Calculated properties

According to DFT (PBEsol), hexagonal V<sub>3</sub>Sb<sub>2</sub>Se<sub>3</sub> (P-62m) ([0001] axis strained uniaxially by -1.2%) has a strain averaged over the two transverse directions of 0.259 %.